hexagonal TiTaAlC (space group P-6m2, no. 187)
functional: RPBE
remark: doubtful: it includes the strain energy of another functional's geometry
energy of formation: -0.7 eV per atom

HfPbPBr, 2D form
functional: DFT-r2SCAN
remark: doubtful: it includes the strain energy of another functional's geometry
energy of formation: -0.7 eV per atom